DFT results

formula  case  theory  remark  result
amorphous In-Zn-O with In:Zn = 1:5  In atom (neighbours O at 2.11, 2.12, 2.17, 2.20 and 2.26 Å; nearest metal In at 3.10 Å; 5.67 Å from the defect) at an O vacancy (charge +1; the missing O was bonded to 3 In; nearest metals In at 1.9 Å, In at 2.2 Å, In at 2.9 Å, Zn at 3.1 Å and Zn at 3.2 Å)  DFT (r2SCAN)  a learned potential made the glass; it may ionize in a larger cell; this form is never the stable one in HSE06  s-like net spin within the atom's PAW radius 0.001 electrons; p spin population ρp inside the atom's PAW sphere 0.000 electrons; atomic d spin population ρd within the PAW radius 0.000 electrons
am-Ga2O3  Ga atom (neighbours O at 1.80, 1.88, 1.90 and 1.94 Å; nearest metal Ga at 2.84 Å; 2.12 Å from the defect) at an O vacancy (charge +1; the missing O was bonded to 3 Ga; nearest metals Ga at 1.7 Å, Ga at 2.1 Å, Ga at 2.4 Å, Ga at 2.6 Å and Ga at 3.3 Å)  DFT (r2SCAN)  a learned potential made the glass; this form is never the stable one in HSE06  s-like net spin within the atom's PAW radius 0.007 electrons; p spin population ρp inside the atom's PAW sphere 0.014 electrons; atomic d spin population ρd within the PAW radius 0.010 electrons
amorphous In-Ga-Zn-O (In:Ga:Zn = 4:2:3)  In atom (neighbours O at 2.12, 2.12, 2.15, 2.17 and 2.24 Å; nearest metal In at 2.98 Å; 2.57 Å from the defect) at an O vacancy (charge +1; the missing O was bonded to 3 In and 1 Zn; nearest metals Zn at 2.0 Å, In at 2.1 Å, In at 2.6 Å, In at 3.1 Å and Zn at 3.6 Å)  HSE06 on r²SCAN geometries  a learned potential made the glass; it may ionize in a larger cell; this form is never the stable one in HSE06  s-like net spin within the atom's PAW radius 0.011 electrons; p spin population ρp inside the atom's PAW sphere 0.004 electrons; atomic d spin population ρd within the PAW radius 0.001 electrons
amorphous In-Ga-Zn-O (In:Ga:Zn = 1:4:1)  O atom (neighbours Ga at 1.88 Å (which has 4 O), Ga at 2.05 Å (5 O), In at 2.16 Å (4 O), Ga at 2.33 Å (6 O); 3.24 Å from the defect) at an O vacancy (charge +1; the missing O was bonded to 1 In, 1 Ga and 1 Zn; nearest metals In at 2.0 Å, Ga at 2.1 Å, Zn at 2.2 Å, Ga at 3.3 Å and Ga at 3.7 Å)  DFT (r2SCAN)  a learned potential made the glass; this form is never the stable one in HSE06  s-like net spin within the atom's PAW radius 0.008 electrons; p spin population ρp inside the atom's PAW sphere 0.061 electrons
amorphous Ga-Zn-O with Ga:Zn = 1:2  Ga atom (neighbours O at 1.84, 1.84, 1.84 and 1.90 Å; nearest metal Zn at 2.99 Å; 3.62 Å from the defect) at an O vacancy holding one H (charge 0; as H on metal; the missing O was bonded to 3 Ga; nearest metals Ga at 1.7 Å, Ga at 1.9 Å, Ga at 2.1 Å, Zn at 2.6 Å and Zn at 3.4 Å)  LAK on r²SCAN geometries  a learned potential made the glass; it may ionize in a larger cell; this form is never the stable one in HSE06  s-like net spin within the atom's PAW radius 0.004 electrons; p spin population ρp inside the atom's PAW sphere 0.003 electrons; atomic d spin population ρd within the PAW radius 0.001 electrons
amorphous Ga-Zn-O with Ga:Zn = 1:1  Zn atom (neighbours O at 1.90, 1.92 and 2.00 Å; nearest metal Ga at 2.63 Å; 4.88 Å from the defect) at an O vacancy holding one H (charge 0; as H on metal; the missing O was bonded to 1 Ga and 2 Zn; nearest metals Zn at 1.5 Å, Zn at 2.1 Å, Ga at 2.7 Å, Ga at 3.0 Å and Ga at 3.4 Å)  DFT (r2SCAN)  a learned potential made the glass; this form is never the stable one in HSE06  s-like net spin within the atom's PAW radius 0.038 electrons; p spin population ρp inside the atom's PAW sphere 0.052 electrons; atomic d spin population ρd within the PAW radius 0.023 electrons
InGaZnO4 quenched into the amorphous state at 3 K ps⁻¹  O atom (neighbours Ga at 1.95 Å (which has 5 O), Zn at 2.04 Å (4 O), In at 2.25 Å (5 O), In at 2.42 Å (6 O); 2.68 Å from the defect) at an O vacancy (charge +1; the missing O was bonded to 3 In and 1 Zn; nearest metals In at 2.1 Å, Zn at 2.2 Å, In at 2.6 Å, In at 3.1 Å and In at 3.3 Å)  LAK on r²SCAN geometries  a learned potential made the glass; it may ionize in a larger cell; this form is never the stable one in HSE06  s-like net spin within the atom's PAW radius 0.010 electrons; p spin population ρp inside the atom's PAW sphere 0.034 electrons
amorphous In-Ga-Zn-O (In:Ga:Zn = 1:2:1)  In atom (neighbours O at 2.09, 2.13, 2.14, 2.20 and 2.27 Å; nearest metal Zn at 3.22 Å; 3.78 Å from the defect) at an O vacancy (charge +1; the missing O was bonded to 3 In and 1 Ga; nearest metals In at 2.4 Å, In at 2.4 Å, In at 2.6 Å, Ga at 2.9 Å and Zn at 3.1 Å)  HSE06 on r²SCAN geometries  a learned potential made the glass; it may ionize in a larger cell; this form is never the stable one in HSE06  s-like net spin within the atom's PAW radius 0.004 electrons; p spin population ρp inside the atom's PAW sphere 0.000 electrons; atomic d spin population ρd within the PAW radius 0.000 electrons